Compound	Space group	Functional	Remark	Maximum polar-mode LO frequency ωLO [cm^-1]
BiGa2OF7	Imm2	r²SCAN	-	717
copper gallium chloride (CuGaCl4)	No. 112	r²SCAN	-	382
rubidium lithium selenide (RbLiSe)	No. 129	r2SCAN and r2SCAN+rVV10	-	380
zinc cobalt fluoride (ZnCo2F6)	No. 162	r2SCAN+U and HSE06	-	516
BaAg2SiF8	P2/m	r²SCAN	-	783
Sr4MgSi2N6	No. 70	r²SCAN	-	927
BaCaPtO3	C2/m	r²SCAN	-	730
NiAs-type MgSe	No. 194	r²SCAN	-	321
bismuth scandium selenide (Bi3ScSe6)	No. 11	r2SCAN and r2SCAN+rVV10	-	230
ZnVO3	P-1	r2SCAN+U and HSE06	-	856
gold rhodium sulfide (AuRhS2)	No. 166	r²SCAN	-	412
intermetallic ZrAuIn	No. 216	r²SCAN	-	185
TlC3H2Se	No. 2	r²SCAN	-	3170
Na2Cu3Ge4O12	P-1	r2SCAN and HSE06	-	916
Tl6SBr4	No. 128	r2SCAN and r2SCAN+rVV10	-	222
BeCdSi2As4	No. 82	r²SCAN	-	478
Rb2SeO4	No. 62	r²SCAN	-	909
FeI2	C2/m	r2SCAN+U+rVV10 and HSE06	-	204
SrGe2O5	P-1	r²SCAN	-	831
Ba2FeSbS5	Pnma	r2SCAN+rVV10 and PBEsol+U	-	402
oxide argyrodite Li6O(PO4)Br	-	r²SCAN	-	1084
RbScCr2O8	P-3m1	r²SCAN	has imaginary modes	1045
GeRuS	No. 31	r²SCAN	-	438
lutetium tantalum oxide (Lu3TaO7)	No. 20	r²SCAN	-	913
CaAuO2	C2/m	r²SCAN	-	651
lanthanum bismuth oxide (La3BiO7)	No. 63	r²SCAN	-	614
BaVS3	Cc	r2SCAN and HSE06	-	498
Rb4CdCl6	R-3c	r2SCAN and r2SCAN+rVV10	-	212
C7H3N2NaO6	P3121	r2SCAN and r2SCAN+rVV10	-	3246
elpasolite Cs2LiYCl6	-	r2SCAN and r2SCAN+rVV10	-	306
calcium niobium oxide (Ca2Nb3O8)	No. 12	PBEsol+U	-	763
RuGa2	Fddd	r²SCAN	-	301